According to PET-MAD-S 1.6 (machine-learned potential), ordered Zn₀.₇₅Cd₀.₂₅Te (P4̄3m) has an energy of mixing from ZnTe and CdTe in the F-43m structure of 10.30 meV/atom.